Within r²SCAN, Ca_Nb in NbN (No. 187) (remark: a structure wasn't relaxed in its final electronic state) is found to have a Bader charge on Ca of 1.25 e, a μ(Ca) of 0.07 μB, a relaxation volume of 4.0 Å³, a minimum Ca-N distance of 2.33 angstrom and a minimum Ca-Nb distance of 2.87 angstrom. Within RPBE + transition-state theory with a kT/h prefactor, a C dangling bond (backed by three Si) near the interface of SiO2 on the polar faces of 4H-SiC (0.8 Å into the 4H-SiC from interface 2, the C face, (000-1), of 4H-SiC against SiO2, total charge 0, reaction: C-H + HCl → C-Cl + H2) (remark: one path at one site in one model; an end point may not be fully relaxed; the reactants have a lower arrangement; not checked against measurements) is found to have a log10 of the forward rate constant (s⁻¹) from the ZPE-corrected barrier at 125 °C of -57.3 and a log10 of the forward rate constant (s⁻¹) from the ZPE-corrected barrier at 400 °C of -28.4.